Computed values

InAl2NAs2 (space group P3m1, #156), (11-20) surface, thickness t = 5.8 Å by TASK -> ionisation energy 5.30 eV
AgCu2GaS4 (space group Fmm2, #42) by DFT (r2SCAN) -> mean density of states in a window of roughly ±0.4 eV centred on E_F 0.583 states/eV per atom